Simulation summary

monoclinic In$_{5}$La$_{4}$Pt$_{2}$ [P2/m, monoclinic] by r2SCAN meta-GGA → Drude plasma frequency 3.29 eV, v$_{F}$,rms 3.99 ×10⁵ m/s, interconnect figure of merit ρλ 19.9 ×10⁻¹⁶ Ω m², plasma frequency along the direction where it is lowest 2.72 eV, ħω_p (max) 4.15 eV, electrical resistivity times electron mean free path (ρ·λ) for transport along the best axis 13.6 ×10⁻¹⁶ Ω m²
hexagonal NiSc$_{3}$Te$_{2}$Zr$_{3}$ [P$\bar{6}$2m, hexagonal] by r2SCAN meta-GGA → scandium 3d occupation number per atom 1.9, occupied Sc 3d band center relative to the Fermi level -1.38 eV, zirconium 4d occupation number per atom 3.4, occupied Zr 4d band center relative to the Fermi level -1.77 eV, nickel 3d occupation number per atom 8.8, occupied Ni 3d band center relative to the Fermi level -2.18 eV
rhombohedral Ca$_{2}$ClCuO$_{2}$ [R$\bar{3}$m, rhombohedral] by r2SCAN shifted to the HSE06 gap → direct optical absorption onset E$_{onset}$ at 1 μm⁻¹ 4.31 eV, computed offset of the absorption onset above the band gap 0.09 eV, direct optical absorption onset E$_{onset}$ at 10 μm⁻¹ 4.37 eV, direct absorption coefficient at 589 nm 0.00 per μm, η$_{max}$ of an ideal 0.5 μm thick solar cell (direct transitions only) 0.0 %
trigonal FeIrO$_{6}$Sn [P$\bar{3}$1c, trigonal] by r2SCAN+U → Drude plasma frequency 1.13 eV, v$_{F}$,rms 1.58 ×10⁵ m/s, interconnect figure of merit ρλ 65.9 ×10⁻¹⁶ Ω m², plasma frequency along the direction where it is lowest 0.44 eV, ħω_p (max) 1.35 eV, electrical resistivity times electron mean free path (ρ·λ) for transport along the best axis 47.2 ×10⁻¹⁶ Ω m²
FrGeAt3 [R3m] by r2SCAN+rVV10 → formation energy from the elements -0.74 eV atom⁻¹
CaNiCuGa2 [I-4m2] by r2SCAN meta-GGA → 11 component of the elastic stiffness tensor in Voigt notation 130 GPa, 12 component of the elastic stiffness tensor in Voigt notation 31.7 GPa, 13 component of the elastic stiffness tensor in Voigt notation 76.2 GPa, 33 component of the elastic stiffness tensor in Voigt notation 105 GPa, 44 component of the elastic stiffness tensor in Voigt notation 16.5 GPa, 66 component of the elastic stiffness tensor in Voigt notation 22.2 GPa
tetragonal Mn$_{4}$Nb$_{5}$V [P4/mmm, tetragonal] by r2SCAN meta-GGA (remark: metallic, and in good metals electrons carry most of the heat) → B/G 2.29, longitudinal sound velocity 6.32 km/s, transverse speed of sound 3.32 km/s, average acoustic velocity 3.72 km/s, Debye temperature (Θ$_{D}$) 453 K, minimum lattice thermal conductivity 1.2 W/(m·K)
orthorhombic Au$_{4}$Ba$_{3}$Ga$_{4}$ [Immm, orthorhombic] by r2SCAN meta-GGA → g(E$_{F}$) 0.62 per eV per atom
monoclinic RhTa$_{2}$Ti$_{8}$ [C2/m, monoclinic] by r2SCAN meta-GGA → Bader partial charge averaged over Ti sites 0.70 e, Bader partial charge averaged over Ta sites -1.44 e, Bader partial charge averaged over Rh sites -2.66 e
FeCoGaAl [I-4m2] by r2SCAN meta-GGA → ε$_{2}$^inter(0.5 eV) 18, ε$_{2}$^inter(0.75 eV) 22, ε$_{2}$^inter(1 eV) 23, ε$_{2}$^inter(1.25 eV) 33, ε$_{2}$^inter(1.5 eV) 29, ε$_{2}$^inter(2 eV) 21
Cu8Zn2Ga [C2/m] by r2SCAN meta-GGA → formation energy from the elements -0.08 eV atom⁻¹
Ruddlesden-Popper Cr$_{2}$O$_{7}$Sr$_{3}$ by r2SCAN+U shifted to the HSE06 gap → computed offset of the absorption onset above the band gap 0.28 eV, direct optical absorption onset E$_{onset}$ at 10 μm⁻¹ 2.58 eV, direct absorption coefficient at 589 nm 0.00 per μm, η$_{max}$ of an ideal 0.5 μm thick solar cell (direct transitions only) 11.7 %
triclinic Cs$_{2}$Np$_{2}$RhSe$_{6}$ [P$\bar{1}$, triclinic] by r2SCAN+rVV10 → cell volume per atom 32.0 Å³/atom
tetragonal Cu$_{3}$Pt$_{4}$Zn [I4/mmm, tetragonal] by r2SCAN meta-GGA → shear modulus 68.7 GPa, E 186 GPa, Poisson's ratio (μ) 0.35, volumetric mass density 15.8 g/cc, bulk modulus (K) 209 GPa, universal anisotropic index 1.3
monoclinic AsBiCa$_{2}$Zn [P2$_{1}$/m, monoclinic] by r2SCAN+rVV10 shifted to the HSE06 gap → refractive index n$_{b}$ at 589 nm 4.32, refractive index (589 nm, 28° from c) 4.26, refractive index n at 12° from [100] (λ = 589 nm) 4.75
tetragonal MnRh$_{4}$TiZn$_{2}$ [P4/mmm, tetragonal] by r2SCAN meta-GGA → 11 component of the elastic stiffness tensor in Voigt notation 329 GPa, 12 component of the elastic stiffness tensor in Voigt notation 107 GPa, 13 component of the elastic stiffness tensor in Voigt notation 161 GPa, 33 component of the elastic stiffness tensor in Voigt notation 265 GPa, 44 component of the elastic stiffness tensor in Voigt notation 110 GPa, 66 component of the elastic stiffness tensor in Voigt notation 56.5 GPa